Simulation summary

## gas-phase reaction e + Ta(O)H → TaO + H⁺ + 2e
PBE0-D3(BJ)//ωB97X-D3(BJ) results
remark: not checked against measurements; a ground state's spin is unsure
thermochemical threshold energy at 0 K: 16.30 eV

## Tc + Sb system (two neutral atoms in free space), lowest-energy state found, classical scattering from the repulsive branch, Tc incident on Sb at rest, as a function of laboratory energy
scalar-relativistic r2SCAN results
remark: not checked against measurements
nuclear stopping cross section (at 180 eV): 482 eV Å²
nuclear stopping cross section (at 541 eV): 918 eV Å²
nuclear stopping cross section (at 1804 eV): 1690 eV Å²
nuclear stopping cross section (at 5412 eV): 2780 eV Å²

## Al8Mo3 (space group C2/m), Mo vacancy, site of multiplicity 2 and symmetry 2/m, cell with β = 101°
RPBE + dilute-defect thermodynamics with r2SCAN vibrations results
remark: the same calculation in r2SCAN missed its lab check on diffusion in compounds
log10 of the equilibrium concentration per lattice site at 400 °C (stoichiometric crystal): -11.3
log10 of the equilibrium concentration per lattice site at 400 °C (0.2 at.% excess Al): -4.2
log10 of the equilibrium concentration per lattice site at 400 °C (0.2 at.% excess Mo): -17.6

## amorphous InGaO_x (In/Ga = 1/5), O atom (bonded to 3 Ga; 2.74 Å from the defect) at an O vacancy holding one H (charge -1; as H on metal; the missing O was bonded to 1 In and 2 Ga; nearest metals Ga at 1.9 Å, In at 2.0 Å, Ga at 2.4 Å, Ga at 3.4 Å and Ga at 3.6 Å)
LAK on r2SCAN geometries results
remark: such values missed their lab check; a learned potential made the glass; metals trap two of the electrons, and in HSE06 such forms are almost never as stable as charge +1
quadrupole coupling C_Q of ¹⁷O: 6.11 MHz

## amorphous InZnO_x (In/Zn = 1/2), Zn atom (neighbours O at 1.89, 1.94 and 1.98 Å; nearest metal Zn at 2.72 Å; 1.92 Å from the defect) with the most spin in its sphere at an O vacancy (charge +1; the missing O was bonded to 4 Zn; nearest metals Zn at 1.9 Å, Zn at 1.9 Å, Zn at 2.0 Å, Zn at 2.4 Å and Zn at 3.4 Å)
LAK on r2SCAN geometries results
remark: a learned potential made the glass; it may ionize in a larger cell; this form is never the stable one in HSE06
net s spin on the atom (in its PAW sphere): 0.026 electrons
net p spin on the atom (in its PAW sphere): 0.034 electrons
net d spin on the atom (in its PAW sphere): 0.011 electrons

## SiClI3* → SiI3* + Cl* on C49 TiSi2(021) (Si-terminated, a < c < b setting)
harmonic transition-state theory on r2SCAN+rVV10//rev-vdW-DF2 results
remark: the same calculation in rev-vdW-DF2 missed its lab check on barriers; the surface itself rearranges; an adsorbate has partly split; the path may rise further; only an estimate, as no saddle converged; further bonds break past the saddle
log10 of the backward rate constant in s⁻¹ (300 °C, per site at unit coverages): -2.8

## CuAu-type In0.5Ga0.5As, hydrogen-silicon pair (H_i–Si_Ga), layer-by-layer In/Ga ordering on (001) in place of the nearly random real alloy, charge q = 0, Cs-symmetric
RPBE at r2SCAN's lattice results
bond length Si-H (at the defect, 64-site cell, one k-point): 1.528 Å

## Ti2SnC MAX phase (space group P63/mmc)
TASK results
remark: not checked against measurements
product ρλ of resistivity and mean free path (constant mean free path, along a): 10.5 ×10⁻¹⁶ Ω m²
product ρλ of resistivity and mean free path (constant mean free path, along c): 27.0 ×10⁻¹⁶ Ω m²
product ρλ of resistivity and mean free path (constant mean free path, averaged over directions): 13.2 ×10⁻¹⁶ Ω m²